crystal	symmetry	case	functional	V/N [Å³ per atom]
KLiCu2Br4	I222, No. 23	uniaxial strain ε = +1% along [010]	HSE06	29.6